## baddeleyite-type HfO$_{2}$, Nb$_{Hf}$–Sc$_{Hf}$ center, charge +1, spin 1/2, about C1 symmetry
DFT-HSE06 results
summed spin population Σρ(Hf): -0.03 electrons
summed spin population Σρ(Nb): 0.00 electrons
summed spin population Σρ(O): 1.04 electrons
summed spin population Σρ(Sc): -0.01 electrons